Computed values

Compound & Symmetry & Case & Theory & Remark & Result \\
\hline
(101)-oriented alpha-cristobalite SiO$_2$ with 4.9 Q3 Si-OH surface sites per nm² & - & band of the torsion of CH3 bonded to N (mixed with the skeletal bend at Hf bonded to three N and two O; skeletal bend at N bonded to two C and Hf; one mode per cell) at the reacting site after the step O-H* + HfCp(NMe2)3 → O-Hf(NMe2)3* + CpH, lateral cell size 1.6 nm² & r2SCAN+rVV10 & the product may have lower forms; less sure, as it couples to atoms that were held & relative weight of the specified vibration in the band 31 % \\
anatase TiO2 with 1 La for Ti and 1 interstitial Li in 16 formula units & - & lowest arrangement found, stress-free, space group P1, the ideal anatase cell's axes a ≤ b & DFT-PBEsol & the same calculation in PBEsol on the r2SCAN+rVV10 structure missed its lab check & high-frequency dielectric constant along a 6.31; b-axis optical permittivity 6.26; optical permittivity ε$_∞$ along c 5.80 \\
the reaction Ir(C2H4)2(Cp)* → Ir(C2H4)2* + (Cp)* on Ir(111) precovered with 5.6 NH per nm² & - & 1.61 nm² cell & harmonic transition-state theory on RPBE//rev-vdW-DF2 & the layer rearranges into a lower form than its reference; counts from the reactant's rearranged layer; the search may have missed a lower arrangement of the layer; a lower path, on which other bonds change too, may exist; the saddle is mainly another motion than the bond's breaking; may be too fast, as any rise to the separated fragments isn't counted; the reactant is unbound in this method, so this means little & log10(k$_f$/s⁻¹) at 200 °C -13.9; log10(k$_f$/s⁻¹) at 300 °C -9.3; log10(k$_f$/s⁻¹) at 400 °C -6.1 \\
Zn-doped γ-InSe (space group R3m), 3.12% Zn on the In sublattice, 5.3×10²⁰ cm⁻³ & - & layered bulk, q = 0 dopants in a periodic supercell, site adjacent to 3 Se and 1 In on the −z side of its layer, cell fixed at the host r2SCAN+rVV10 lattice, dopant site 3m, spin-orbit coupling not included & r2SCAN on r2SCAN+rVV10 geometries & not checked against measurements; another form is close in energy, and other methods may prefer it & p/N$_A$ 1 \\
slab model of the tetragonal Hf$_{0.5}$Zr$_{0.5}$O$_2$ (001) surface (P42/nmc, free-standing, 6 cation layers) & - & top and bottom each with 1 replacement(s) of one O by 2 F per 26 Å² cell, alternating atomic layers of Hf and Zr, (hkl) in the 3.6 × 3.6 × 5.2 Å setting & r2SCAN on r2SCAN+rVV10 geometries & not checked against measurements; the film left that phase as it relaxed, and what it became depends on the search; the bare film is only metastable & E$_{sub}$ per substitution of 2 F for one O on the pristine slab, using HF and producing H$_2$O (negative when energetically favoured) -2.892 eV \\
ordinary Si-O bond near the o-phase Hf$_{0.5}$Zr$_{0.5}$O$_2$(100)/a-SiO$_2$ interface & - & 0.6 Å into the amorphous SiO2 from interface 1, total charge 0, reaction: Si-O + HCl → Si-Cl + H-O & RPBE + transition-state theory with a kT/h prefactor & one path at one site in one model; not checked against measurements & base-10 logarithm of the zero-point-corrected forward rate in s⁻¹ at 125 °C -25.3; base-10 logarithm of the zero-point-corrected forward rate in s⁻¹ at 400 °C -9.5; log10 of the ZPE-corrected reverse rate constant in s⁻¹ at 125 °C -9.3; log10 of the ZPE-corrected reverse rate constant in s⁻¹ at 400 °C 0.0 \\
ordered Mg$_{0.125}$Zn$_{0.875}$Se & F$\bar{4}$3m & Cr interstitial, alloy with ordered site occupancies, growth conditions best suited to forming the defect, μ_Cr − μ_Cr(elemental) = 0 eV & r2SCAN with HSE06 band edges & a lower state may be missing; an unsure finite-size correction; not checked against measurements & defect formation energy ΔH$_D$,q (q = +4, E$_F$ = E$_V$) 0.32 eV; defect formation energy ΔH$_D$,q (q = +3, E$_F$ = E$_V$) -0.40 eV \\
tungsten carbide & P$\bar{6}$m2 & N at a vacancy trap on the C sublattice, N coordinated by 6 W and 2 C & DFT-r2SCAN & - & shortest nitrogen-tungsten distance 2.21 angstrom; shortest nitrogen-carbon distance 2.83 angstrom; d(N–V_C) with the vacancy at the nearest ideal C site 0.00 angstrom \\
hafnium orthosilicate & I4$_1$/amd & complex formed by a F-for-O substitution and an Al-for-Si substitution, charge -1, spin 1/2, about Cs symmetry, nucleus: Hf with 7 O at 2.14 to 2.32 Å and 1 F at 2.23 Å, with the most spin & PBEsol on HSE06 geometries & hardly checked against measurements for such a metal; this charge is never the stable one; the orbital term is left out, and may be large; the isotropic part lacks core polarization & Hf-177 isotropic HFCC -63.2 MHz; ¹⁷⁷Hf anisotropic hyperfine parameter b (A∥ = a + 2b) -14.4 MHz \\
Ti$_2$AlN & P6$_3$/mmc & Ga-for-N substitution & PBEsol on r2SCAN geometries & not checked against measurements & solution energy of Ga relative to bulk Ga and N$_2$ 7.09 eV \\
in-plane diffusion of H in the Σ3 (111)/[1$\bar{1}$0] symmetric tilt GB of BCC W & - & - & RPBE & the same calculation in r2SCAN missed its lab check & total activation energy for diffusion along [1$\bar{1}$0] 0.65 eV; total activation energy for diffusion along [11$\bar{2}$] 0.65 eV; change in diffusion activation energy from bulk to boundary (direction of lowest activation energy) 0.45 eV; E$_a$,gb(min) − E$_a$,bulk + ΔE$_{seg}$ -0.65 eV \\
a single Pd adatom on θ-TaN(0001), with a full layer of NH in the places of the next N & - & - & rev-vdW-DF2 & the same calculation in r2SCAN+rVV10 missed its lab check on metal adatoms; an idealized termination & energy of adsorption from the free atom (negative for stable adsorption) -1.081 eV \\
non-polar orthorhombic (Pbcn) HfO2 with Se on 1.56% of the anion sites & - & fully relaxed Hf$_{32}$O$_{63}$Se supercell & DFT-PBEsol & not checked against measurements & relative energy with respect to the ferroelectric Pca2_1 phase 39.7 meV per formula unit \\
F at the Σ3 (112)[1-10] symmetric tilt grain boundary in bcc Ta & - & one solute atom per 0.80 nm² & DFT-PBEsol & the same calculation in r2SCAN missed its lab check & min E$_{seg}$ vs. interstitial solute in bulk Ta (E$_{seg}$ < 0: segregation favored) -0.30 eV \\
amorphous In2O3 & - & In atom (bonded to 6 O; 3.14 Å from the defect) at interstitial H (charge +1; as a hydroxyl; nearest metals In at 2.5 Å, In at 2.6 Å, In at 2.7 Å, In at 2.8 Å and In at 3.0 Å) & HSE06 on r2SCAN geometries & such values missed their lab check, which had only other elements; a learned potential made the glass & C_Q(¹¹⁵In) 200 MHz \\
metallic rhodium & Fm$\bar{3}$m & random substitution of rhodium by fluorine, N$_{defects}$/N$_{sites}$ = 2.9/100 & DFT-PBEsol & many defects may have changed form on relaxing & density of states at the Fermi level 1.2 states/(eV atom) \\